Simulation summary

r2SCAN+rVV10 predicts that P-62m Pd2Si(11-21) on Cmc21 Si2N2O(100) has a shortest distance across of 1.69 Å.